Simulation summary

formula	space group	case	theory	remark	substitution energy [eV]
Pt4HfS2Se8	-	Sb dopant on a Se site (site 6 of 8) in a sheet, 1/16 substitution	DFT-r2SCAN	doubtful: the cells may differ in a second way, such as a distortion that only some of them made, so their differences needn't come from the stated change	0.65
cubic SnRhZrLi	F-43m, #216	Ni dopant on a Rh site, 1/8 substitution	r2SCAN+rVV10	-	1.87
tetragonal V2MgO4	I41/amd, #141	Na dopant on a Mg site, 1/4 substitution	DFT-PBEsol	not the ground state	1.35
trigonal molybdenum monophosphide	P3m1, #156	Nb dopant on a Mo site, 1/18 substitution	PET-MAD-S 1.6 (machine-learned potential)	-	-0.66
triclinic Mo3WSe5Te3	P1, #1	As dopant on a Te site (next to 2 Mo and 1 W), 1/6 substitution	r2SCAN+D3(BJ)	-	0.62
ScHfN2	P4/mmm	Pb substituting for Hf, 1 in 8	SevenNet-l3i5 (machine-learned potential)	-	6.32
rhombohedral AlRuTi5C3	R3m, #160	Si dopant on a C site (site 3 of 3), 1/12 substitution	DFT-HSE06	-	3.87
tetragonal Pd12Zr3Sc	P4/mmm, #123	Co dopant on a Pd site (site 4 of 5), 1/24 substitution	r2SCAN+rVV10	-	1.61